Simulation summary

When LaPb₃Te₄ [Pm3̄m] is calculated with PET-OMAD-S (machine-learned potential), the mean atomic volume is 33.8 Å^3/atom.